Computed values

| Formula | Case | Functional | Remark | Result |
|---|---|---|---|---|
| a free-standing (100) film of 6 cation layers cut from polar orthorhombic (Pca21) Hf0.5Zr0.5O2 | polar axis c, Hf and Zr in alternate planes, with 2 HCl taken up on each face per 26 Å² cell | r²SCAN+rVV10 | not checked against measurements | average Bader charge per cation in cation layer 1 from the P+ surface 2.63 e; average Bader charge per cation in cation layer 2 from the P+ surface 2.67 e; average Bader charge per cation in cation layer 3 from the P+ surface 2.67 e; average Bader charge per cation in cation layer 4 from the P+ surface 2.67 e; average Bader charge per cation in cation layer 5 from the P+ surface 2.67 e; average Bader charge per cation in cation layer 6 from the P+ surface 2.63 e |
| free-standing (101) slab of polar orthorhombic (Pca21) ZrO2 with 4 cation layers | polar axis [001], adsorbed species: OH⁻ (positive face) and H⁺ (negative face), 1 each per 37 Å² | r²SCAN+rVV10 | not checked against measurements | average Bader charge per cation in cation layer 1 from the P+ surface 2.62 e; average Bader charge per cation in cation layer 2 from the P+ surface 2.66 e; average Bader charge per cation in cation layer 3 from the P+ surface 2.68 e; average Bader charge per cation in cation layer 4 from the P+ surface 2.62 e |
| unsupported (111) nanosheet comprising 2 cationic layers of orthorhombic Pbcn-HfO2 | indices in the a, b, c = 4.9, 5.7, 5.2 Å setting, adsorbate-free | r²SCAN+rVV10 | not checked against measurements | average cation Bader charge in cation layer 1 from the surface (averaged over both surfaces) 2.61 e |